Q: What does r2SCAN give for Co₇Ru (Fm-3m)?
A: The magnetization is 1.85 T and the degree of spin polarisation at the Fermi energy is -45 %.